Calculated properties

Calculations on a (10-12)-oriented LaHg<sub>2</sub> surface (#191) with DFT (r2SCAN) yield an E<sub>surf</sub> of 0.79 J/m².